elementary step *Ru(tmm)(CO)2 → *Ru(CO)2 + *tmm over Ru(0001), tmm: trimethylenemethane / r2SCAN+rVV10//rev-vdW-DF2 (remark: the same calculation in rev-vdW-DF2 missed its lab check; the saddle has no imaginary mode on a rigid slab) / reaction barrier measured from the adsorbed reactant 0.51 eV
isolated neutral C–Sn diatomic system, lowest electronic state found, relative to the separate atoms / scalar-relativistic LDA (remark: not checked against measurements) / interaction energy ΔE_int at 1.6 Å -1.863 eV / interaction energy ΔE_int at 1.8 Å -3.879 eV
NiCl2/purge/AlH3(N(CH3)3)/purge sequence for thermal NiAl ALD on Al/Ni-terminated NiAl(110), doses: 10 Pa for 2 s then 100 Pa for 10 s, with 5 s purges / a mean-field microkinetic model on rev-vdW-DF2 (worse than guessing on published processes) (remark: this model missed its lab check; growth from the precursor alone may be false; growth, off the film's composition; the co-reactant alone keeps depositing its own metal; growth may be false, as a reactant would probably just condense) / net Al atom uptake per ALD cycle at 100 °C 4.5 atoms/nm² / net Ni atom uptake per ALD cycle at 100 °C 12 atoms/nm²
gas-phase dissociative ionization e⁻ + Cu(nacnac)(PH3) → Cu(PH3) + nacnac⁺ (rearranged) + 2 e⁻, nacnac: N,N'-dimethyl-2,4-pentanediiminato / PBE0-D3(BJ)//ωB97X-D3(BJ) (remark: not checked against measurements) / reaction threshold energy from thermochemistry at 0 K 8.39 eV
Nb (niobium), r2SCAN structure / LAK + Boltzmann transport with a constant relaxation time (remark: the same calculation in r2SCAN missed its lab check on Hall coefficients for a constant mean free path) / ordinary R_H (295 K, B → 0) 0.811 ×10⁻¹⁰ m³/C
Si (silicon), C-F pair (C(Si)–F(i)), charge +1, C1 but nearly Cs symmetry, local vibrational mode: the 4th highest of 4 / DFT-r2SCAN / proportion of the vibrational mode's kinetic energy localised on the carbon of the defect 0.74 / squared amplitude of the normalised mass-weighted eigenvector on a Si atom 2.04 Å from the defect C, larger of 2 such values 0.06 / mode KE fraction on one Si at 2.04 Å from defect C (lower of 2 values) 0.06 / fraction of the mode's kinetic energy on a Si atom 1.73 Å from the defect's F atom 0.05 / fraction of the mode's kinetic energy on a Si atom 2.00 Å from the defect's C atom 0.03 / tilt of the defect C atom's oscillation direction away from ⟨110⟩ 1 °
low-density amorphous InGaZnO4 (5.53 g/cm³), In atom (with a share of the trapped electrons; neighbours O at 2.12, 2.13 and 2.13 Å; nearest metal Zn at 2.58 Å; 3.79 Å from the defect) at an O vacancy holding one H (charge -1; as H on metal; the missing O was bonded to 1 Ga and 2 Zn; nearest metals Zn at 1.8 Å, Zn at 2.5 Å, Ga at 2.7 Å, Zn at 3.4 Å and Ga at 3.8 Å) / DFT-r2SCAN (remark: not checked against measurements; a learned potential made the glass; metals trap two of the electrons, and in HSE06 such forms are almost never as stable as charge +1; without the cell's charged background, about 0.2 eV higher per unit of positive charge; with the core hole its sign may differ) / initial-state indium 1s core-electron binding energy minus its mean value in the film without defects -0.08 eV / initial-state ΔBE(In 1s) vs. the same atom without the defect 0.06 eV
0.25 ML O(fcc)/Ir(111)-(2×2), C atom (bonded to H, 2 C and Ir; one of 7 alike) of intact adsorbed (1,3-cyclohexadiene)(methylcyclopentadienyl)iridium, coverage 0.98 per nm² / PBEsol ΔSCF on r2SCAN+rVV10 geometries (remark: not checked against measurements) / core-level C 1s binding-energy shift (relative to C bonded to H, 2 C and Ir in gaseous Ir(MeCp)(chd), 1.42, 1.43 and 2.27 Å from its heavy neighbours, after adding the adsorbate-free surface's work function) 0.36 eV
InP (indium phosphide), Hf replacing In, charge +1 / DFT-PBEsol / diagonal element of the isotropic on-site force-constant matrix of Hf 13.8 eV/Å²
reaction Ta(SiH3)Cl4(g) + e⁻ → Ta(SiH3)Cl3⁺(g) + Cl(g) + 2e⁻ / ωB97M-V//ωB97X-D3(BJ) (remark: not checked against measurements) / reaction threshold energy from thermochemistry at 0 K 10.99 eV
the reaction TaCp(CO)4* + H* → Ta(CO)4* + CpH* on Al-terminated Al3Ta(110) / RPBE//rev-vdW-DF2 (remark: this method puts whole depositions too far uphill) / ΔE_rxn (species adsorbed separately) -1.32 eV
clean RuAl(110) surface, Zr atom (bonded to 4 Cl, and to Ru of the surface) of intact adsorbed ZrCl4, coverage 1.00 per nm² / RPBE ΔSCF on r2SCAN+rVV10 geometries (remark: its lab check passed, but had no case like this; its calibration, in a metal, may not carry over; less sure for a transition metal in a compound) / BE(Zr 3d5/2) relative to the Fermi edge with single-line experimental calibration 180.10 eV